## amorphous Sb16Te76Se8
r2SCAN+rVV10 results
remark: a learned potential made the glass
mass density: 5.808 g/cm3
Young's modulus E: 20.2 GPa
mean coordination: 2.49
bond length averaged over all bonds: 2.861 Å
E_form: 0.0546 eV atom⁻¹

## amorphous 26.7Al2O3·39.6MgO·28.4SiO2·5.3Y2O3
a learned potential results
mass density: 2.996 g/cm3
number density (ρN): 81.09 atoms/nm³
mean cationic coordination number: 4.557

## amorphous 47.1La2O3·52.9ZrO2
r2SCAN+rVV10 results
remark: a learned potential made the glass
mass density: 5.994 g/cm3
Young's modulus E: 96.2 GPa
mean cationic coordination number ⟨CN⟩: 6.60
bond length averaged over all bonds: 2.361 Å
E_form: -3.71 eV atom⁻¹

## amorphous 53.8In2O3·24.6ZnO·21.5SiO2
r2SCAN+rVV10 results
remark: a learned potential made the glass
mass density: 6.106 g/cm3
Young's modulus E: 102 GPa
mean cationic coordination number ⟨CN⟩: 5.22
bond length averaged over all bonds: 2.079 Å
E_form: -1.95 eV atom⁻¹